First-principles data

| Formula | Case | Method | Remark | Energy of the vertical +4 → +5 charge transition level measured from the valence band edge of amorphous InGaZnO4 [eV] | Franck-Condon relaxation energy in charge state +5 after the vertical transition from +4 [eV] | ΔQ = (Σ m_i ΔR_i²)^½ between charge states +5 and +4 [amu^½ Å] |
|---|---|---|---|---|---|---|
| substitutional N on an O site near the amorphous SiO2/amorphous InGaZnO4 interface | site in the amorphous InGaZnO4 film, 6.5 Å off interface 1, bonds to 1 gallium, 1 indium and 1 zinc | HSE06 hybrid DFT | one site in one model; includes a wider rearrangement of the stack; a lower state of another sort isn't counted; not converged with the cell's size; an unsure charge correction; this method missed its lab check; includes rebonding | 0.19 | 1.42 | 17.1 |